Simulation summary

Hg1 Te2 Zn1 (P3m1, trigonal), lattice fixed to that of CdHgTe2 by PET-MAD-S 1.6 (machine-learned potential) → shear modulus (Hill average) 16.77 GPa, Young's modulus (Hill average) 40.97 GPa, elastic constant C11 47.38 GPa, elastic constant C12 15.32 GPa, elastic constant C13 8.76 GPa, elastic constant C33 60.35 GPa
CoNiCu (P3m1) by EAM (force field) → shear modulus (Hill average) 70.34 GPa, Young's modulus (Hill average) 183.2 GPa, elastic constant C11 276.1 GPa, elastic constant C12 108.7 GPa, elastic constant C13 82.82 GPa, elastic constant C33 291.3 GPa